DFT results

triclinic TcH3C2O2Cl2 (P-1, No. 2) by r²SCAN+rVV10 -> stiffness coefficient c44 8.8 GPa, stiffness coefficient c55 10.5 GPa, stiffness coefficient c66 10.2 GPa, stiffness coefficient c14 -4.5 GPa, stiffness coefficient c15 -1.3 GPa, stiffness coefficient c16 -1.4 GPa